| crystal | symmetry | system | method | remark | result |
|---|---|---|---|---|---|
| gaseous MoCp(CO)(NO)⁻ | - | doublet, anion of: carbonyl(cyclopentadienyl)(nitrosyl)molybdenum | ωB97X-D3(BJ) | - | ZPVE 2.702 eV |
| tetragonal ordered Ge0.25Si0.75 | No. 115 | B(i) center, an ordered alloy | r²SCAN | this charge state isn't settled; may be far off, from a poor partition | boron Bader net charge at a total defect charge of -1 -1.71 e |